Simulation summary

We ran ωB97M(2) with measured sublimation enthalpies and rev-vdW-DF2's formation energy of the solid on TiI₄(g) + 4 SiH₄(g) → TiSi₂(s) + 2 SiI₂(g) + 8 H₂(g) (remark: the same calculation in ωB97M-V missed its lab check) and found that its ΔH(298 K) of reaction is 2.41 eV.
When the band of the antisymmetric C-H stretch of CH3 bonded to N (the higher in wavenumber of 2 such; 3 modes per cell) at the reacting site after the step O-H* + Hf(NMe2)4 → O-Hf(NMe2)3* + HNMe2 on dimerized Ge(100)-(2×1) slab with one Ge–OH and one Ge–H bond per dimer (all Ge–OH on the same side of the row) (1.3 nm² supercell) is calculated with PBEsol (remark: not checked against measurements; the product may have lower forms; rough, from few k-points), the absolute IR intensity A per cell (E ∥ surface, both directions summed) is 45 km/mol.
When interstitial Ru in B-Nb2O5 (C2/c) is calculated with r2SCAN with HSE06 band edges (remark: a lower state may be missing; a further charge may be stable; the carriers may be the host's own; a charge may not be stable), the highest stable defect charge state is 6 e.
When the polar Pca2₁ phase of Hf$_{0.5}$Zr$_{0.5}$O$_{2}$ with 3.12 cat.% Ca and compensating vacancies on 1.56% of O sites (in-plane lattice fixed to the polar phase's (001) plane at -1% biaxial strain, most stable orientation of this phase, one Zr$_{16}$Hf$_{15}$CaO$_{63}$ special quasirandom structure) is calculated with r2SCAN+rVV10 (remark: not checked against measurements), the theoretical band-gap energy (counting any defect levels) is 4.0 eV.
We ran RPBE//rev-vdW-DF2 on Al(N(CH3)2)2Cl adsorbed on Al-terminated Al3Ta(110) (remark: the same calculation in rev-vdW-DF2 missed its lab check) and found that its chemisorption or physisorption energy (negative if bound) is -1.56 eV and its E$_{form}$ (ref. Al(s), CH$_{4}$(g), NH$_{3}$(g), HCl(g), H$_{2}$(g)) is 1.64 eV.
We ran r2SCAN + one-dimensional multiphonon theory with HSE06 coupling on a P dopant on a N site (PN) in beta-Si$_{3}$N$_{4}$ (N site, CN = 3 (Si), d$_{avg}$ = 1.73 Å, M = 0 μB (q = +2), 1 μB (q = +1)) (remark: one charge is never the lowest (negative U); such values missed their lab check badly, and real capture can be far faster) and found that its direct multiphonon hole capture cross-section at 300 K, charge state +1 is 1.5e-19 cm².
When a single Ag adatom at a densely packed step edge of Cu(100) is calculated with transition-state theory on r2SCAN+rVV10 (remark: this method missed its lab check on barriers; the prefactor is assumed, and may be tenfold off), the exchange rate per path for step descent at 25 °C is 0.60 s⁻¹, the exchange rate per path for step descent at 100 °C is 200 s⁻¹, the exchange rate per path for step descent at 250 °C is 160000 s⁻¹ and the exchange rate per path for step descent at 400 °C is 6.2e+06 s⁻¹.
We ran PBE0-D3(BJ) on the gas-phase reaction Sn(NHMe)4 → SnH(NHMe)3 + HN=CH2 and found that its imaginary frequency of the transition state (absolute value) is 793 1/cm, its TS C-H bond distance (cleaving bond) is 1.539 Å, its TS Sn-N bond distance (cleaving bond) is 2.363 Å and its Sn-H distance of the forming bond at the TS is 1.916 Å.